DFT results

polar orthorhombic (Pca21) HfO2 with Si on 6.25% of the cation sites, (111) film at -2% biaxial strain, one quasi-random Hf30Si2O64 cell; r²SCAN+rVV10 (remark: not checked against measurements); mean static permittivity (at fixed strain) 22.8; static permittivity normal to the film (at fixed strain) 24.6; mean optical permittivity 4.65; static permittivity along the long axis a (at fixed strain) 17.9; static permittivity along b (at fixed strain) 23.7; static permittivity along the polar axis c (at fixed strain) 27.0
Ba-doped rock-salt MgO (1 Ba replacing Mg in 16 formula units), stress-free, space group Im-3m, pseudocubic axes a ≤ b ≤ c, single domain at 0 K and fixed strain; r²SCAN+rVV10 with PBEsol's Born charges and ε∞ (remark: this method missed its lab check; r2SCAN+rVV10 misses the rise in permittivity seen in real (Be,Mg)O films); mean static permittivity 21.2; static permittivity along a 21.2; static permittivity along b 21.2; static permittivity along c 21.2
Ca-doped polar orthorhombic Hf$_{0.5}$Zr$_{0.5}$O$_{2}$ (Pca2₁) with Ca on 3.12% of cation sites and charge-compensating vacancies on 1.56% of O sites, (001) film at -1% biaxial strain, one quasi-random Zr16Hf15CaO63 cell; r²SCAN+rVV10 (remark: not checked against measurements); mean static permittivity (at fixed strain) 22.2; static permittivity normal to the film (at fixed strain) 24.4; mean optical permittivity 4.84; static permittivity along the long axis a (at fixed strain) 19.3; static permittivity along b (at fixed strain) 23.0; static permittivity along the polar axis c (at fixed strain) 24.4
tetragonal (P42/nmc) Hf$_{0.5}$Zr$_{0.5}$O$_{2}$:Yb with Yb at a cation-site fraction of 12.5% and compensating V_O at an O-site fraction of 3.12%, stress-free, one quasi-random Hf14Zr14Yb4O62 cell; r²SCAN (remark: the same calculation in r2SCAN+rVV10 missed its lab check; the tetragonal cell is distorted, and is tetragonal only on average); mean static permittivity (at fixed strain) 34.4; lowest principal static permittivity (at fixed strain) 22.4; middle principal static permittivity (at fixed strain) 37.4; highest principal static permittivity (at fixed strain) 43.3
tetragonal HfO$_{2}$ (P42/nmc) with cation sites 12.5% occupied by W and 6.25% vacant as charge compensation, stress-free, one quasi-random Hf26W4O64 cell; HSE (remark: the same calculation in r2SCAN+rVV10 missed its lab check; the tetragonal cell is distorted, and is tetragonal only on average); mean static permittivity (at fixed strain) 26.6; lowest principal static permittivity (at fixed strain) 23.8; middle principal static permittivity (at fixed strain) 26.7; highest principal static permittivity (at fixed strain) 29.1
HfO$_{2}$:Al,Ta (6.25 and 6.25 cat%, respectively) in the monoclinic P21/c phase, stress-free, one quasi-random Hf28Al2Ta2O64 cell; r²SCAN; mean static permittivity (at fixed strain) 18.3; lowest principal static permittivity (at fixed strain) 15.2; middle principal static permittivity (at fixed strain) 19.0; highest principal static permittivity (at fixed strain) 20.7
Hf$_{0.5}$Zr$_{0.5}$O$_{2}$, tetragonal, S.G. P42/nmc, 6.25% of cation sites occupied by Ti, clamped to the polar phase's (001) plane at -1% biaxial strain, in its own lowest orientation, one quasi-random Hf15Zr15Ti2O64 cell; GGA-PBEsol (remark: the same calculation in r2SCAN+rVV10 missed its lab check; the tetragonal cell is distorted, and is tetragonal only on average; functionals disagree widely); mean static permittivity (at fixed strain) 30.8; static permittivity normal to the film (at fixed strain, with its fourfold axis in the film's plane) 36.3; lowest principal static permittivity (at fixed strain) 21.2; middle principal static permittivity (at fixed strain) 33.6; highest principal static permittivity (at fixed strain) 37.7
tetragonal polymorph of HfO$_{2}$ (P42/nmc) with 6.25% of its cation sites taken by Y and 6.25% by Ta, stress-free, one quasi-random Hf28Y2Ta2O64 cell; r²SCAN (remark: the same calculation in r2SCAN+rVV10 missed its lab check; the tetragonal cell is distorted, and is tetragonal only on average; functionals disagree widely); mean static permittivity (at fixed strain) 54.8; lowest principal static permittivity (at fixed strain) 20.0; middle principal static permittivity (at fixed strain) 56.0; highest principal static permittivity (at fixed strain) 88.4
HfO$_{2}$:Ga,Nb (12.5 and 12.5 cat%, respectively) in the monoclinic P21/c phase, stress-free, one quasi-random Hf24Ga4Nb4O64 cell; DFT-LDA; mean static permittivity (at fixed strain) 19.7; lowest principal static permittivity (at fixed strain) 16.2; middle principal static permittivity (at fixed strain) 20.5; highest principal static permittivity (at fixed strain) 22.3
baddeleyite-type (P21/c) Hf$_{0.25}$Zr$_{0.75}$O$_{2}$ with 1.56% of O sites left empty and no charge compensation of the vacancies, stress-free, one quasi-random Zr24Hf8O63 cell; r²SCAN+rVV10 (remark: not checked against measurements); mean static permittivity (at fixed strain) 19.2; mean optical permittivity 5.00; lowest principal static permittivity (at fixed strain) 15.5; middle principal static permittivity (at fixed strain) 20.1; highest principal static permittivity (at fixed strain) 21.9
polar orthorhombic (Pca21) HfO2 with Ce on 6.25% of the cation sites, (111) film at 0% biaxial strain, one quasi-random Hf30Ce2O64 cell; r²SCAN (remark: not checked against measurements); mean static permittivity (at fixed strain) 22.9; static permittivity normal to the film (at fixed strain) 23.1; mean optical permittivity 4.86; static permittivity along the long axis a (at fixed strain) 20.2; static permittivity along b (at fixed strain) 24.9; static permittivity along the polar axis c (at fixed strain) 23.6
Ce-doped monoclinic Hf$_{0.25}$Zr$_{0.75}$O$_{2}$ (P21/c) with 6.25% of cation sites substituted, stress-free, one quasi-random Zr23Hf7Ce2O64 cell; r²SCAN; mean static permittivity (at fixed strain) 20.4; lowest principal static permittivity (at fixed strain) 17.0; middle principal static permittivity (at fixed strain) 21.2; highest principal static permittivity (at fixed strain) 23.0
rutile modification of TiO$_{2}$, (101) film clamped to the lattice of MoO2, space group P1, the ideal rutile cell's axes, single domain at 0 K and fixed strain; DFT-LDA (remark: the same calculation in r2SCAN+rVV10 missed its lab check; undoped rutile TiO2 comes out much too soft); mean static permittivity 161; static permittivity normal to the film 151; static permittivity along a 107; static permittivity along b 125; static permittivity along c 252
Gd-doped polar orthorhombic HfO$_{2}$ (Pca2₁) with Gd on 6.25% of cation sites and charge-compensating vacancies on 1.56% of O sites, (001) film at +2% biaxial strain, one quasi-random Hf30Gd2O63 cell; r²SCAN+rVV10 (remark: not checked against measurements); mean static permittivity (at fixed strain) 23.6; static permittivity normal to the film (at fixed strain) 24.4; mean optical permittivity 4.67; static permittivity along the long axis a (at fixed strain) 20.2; static permittivity along b (at fixed strain) 26.1; static permittivity along the polar axis c (at fixed strain) 24.4
polar orthorhombic (Pca21) Hf0.5Zr0.5O2 with Ti on 12.5% of the cation sites, (111) film at 0% biaxial strain, one quasi-random Hf14Zr14Ti4O64 cell; GGA-PBEsol (remark: not checked against measurements); mean static permittivity (at fixed strain) 29.1; static permittivity normal to the film (at fixed strain) 28.1; mean optical permittivity 5.61; static permittivity along the long axis a (at fixed strain) 24.6; static permittivity along b (at fixed strain) 32.0; static permittivity along the polar axis c (at fixed strain) 30.8
rutile modification of TiO$_{2}$, (100) film clamped to the lattice of SnO2, space group Pnn2, the ideal rutile cell's axes, single domain at 0 K and fixed strain; DFT-LDA (remark: the same calculation in r2SCAN+rVV10 missed its lab check; the cell is polar, so this may be a frozen ferroelectric's response; undoped rutile TiO2 comes out much too soft); mean static permittivity 47.7; static permittivity normal to the film 47.1; static permittivity along a 47.1; static permittivity along b 67.4; static permittivity along c 28.7
Ga-doped polar orthorhombic Hf$_{0.5}$Zr$_{0.5}$O$_{2}$ (Pca2₁) with Ga on 6.25% of cation sites and charge-compensating vacancies on 1.56% of O sites, (001) film at -3% biaxial strain, one quasi-random Hf15Zr15Ga2O63 cell; DFT-LDA (remark: not checked against measurements); mean static permittivity (at fixed strain) 22.8; static permittivity normal to the film (at fixed strain) 27.2; mean optical permittivity 5.30; static permittivity along the long axis a (at fixed strain) 18.8; static permittivity along b (at fixed strain) 22.5; static permittivity along the polar axis c (at fixed strain) 27.2
Sc,F-codoped monoclinic ZrO$_{2}$ (P21/c) with Sc on 6.25% of cation sites and F on 3.12% of anion sites, stress-free, one quasi-random Zr30Sc2O62F2 cell; r²SCAN; mean static permittivity (at fixed strain) 19.6; lowest principal static permittivity (at fixed strain) 16.4; middle principal static permittivity (at fixed strain) 20.5; highest principal static permittivity (at fixed strain) 21.7
polar orthorhombic (Pca21) ZrO2 with La on 12.5% of the cation sites and Ta on 12.5% of the cation sites, stress-free, one quasi-random Zr24La4Ta4O64 cell; GGA-PBEsol (remark: the polar phase is strongly distorted); mean static permittivity (at fixed strain) 39.4; static permittivity along the long axis a (at fixed strain) 24.6; static permittivity along b (at fixed strain) 39.0; static permittivity along the polar axis c (at fixed strain) 54.7
tetragonal (P42/nmc) Hf$_{0.5}$Zr$_{0.5}$O$_{2}$:Lu with Lu at a cation-site fraction of 12.5% and compensating V_O at an O-site fraction of 3.12%, stress-free, one quasi-random Hf14Zr14Lu4O62 cell; HSE (remark: the same calculation in r2SCAN+rVV10 missed its lab check); mean static permittivity (at fixed strain) 31.1; lowest principal static permittivity (at fixed strain) 24.8; middle principal static permittivity (at fixed strain) 33.2; highest principal static permittivity (at fixed strain) 35.3
Ca-doped polar orthorhombic HfO$_{2}$ (Pca2₁) with Ca on 3.12% of cation sites and charge-compensating vacancies on 1.56% of O sites, (111) film at -3% biaxial strain, one quasi-random Hf31CaO63 cell; r²SCAN (remark: not checked against measurements); mean static permittivity (at fixed strain) 20.7; static permittivity normal to the film (at fixed strain) 23.2; mean optical permittivity 4.67; static permittivity along the long axis a (at fixed strain) 18.0; static permittivity along b (at fixed strain) 21.3; static permittivity along the polar axis c (at fixed strain) 22.7
Ba-doped polar orthorhombic Hf$_{0.5}$Zr$_{0.5}$O$_{2}$ (Pca2₁) with Ba on 3.12% of cation sites and charge-compensating vacancies on 1.56% of O sites, (001) film at 0% biaxial strain, one quasi-random Zr16Hf15BaO63 cell; r²SCAN (remark: not checked against measurements); mean static permittivity (at fixed strain) 24.1; static permittivity normal to the film (at fixed strain) 25.7; mean optical permittivity 4.85; static permittivity along the long axis a (at fixed strain) 21.1; static permittivity along b (at fixed strain) 25.4; static permittivity along the polar axis c (at fixed strain) 25.7
perovskite SrTiO3 with 4 Ca for Sr in 8 formula units, one quasi-random cell, (001) film at +3% biaxial strain, space group Pm, pseudocubic axes a ≤ b, single domain at 0 K and fixed strain; DFT-LDA (remark: the same calculation in r2SCAN+rVV10 missed its lab check; the perovskite cell's tilts and polarity may come from its cation order; for one orientation of the dopants; the cell is polar, so this may be a frozen ferroelectric's response; omits the quantum motion that keeps real SrTiO3 non-polar); mean static permittivity 45.0; static permittivity normal to the film 45.7; static permittivity along a 30.0; static permittivity along b 59.3; static permittivity along c 45.7
Ce-alloyed polar Pca2₁ Hf$_{0.5}$Zr$_{0.5}$O$_{2}$ with Ce on 6.25% of cation sites, (001) film at 0% biaxial strain, one quasi-random Hf15Zr15Ce2O64 cell; r²SCAN+rVV10 (remark: not checked against measurements); mean static permittivity (at fixed strain) 24.1; static permittivity normal to the film (at fixed strain) 25.5; mean optical permittivity 5.03; static permittivity along the long axis a (at fixed strain) 21.0; static permittivity along b (at fixed strain) 25.8; static permittivity along the polar axis c (at fixed strain) 25.5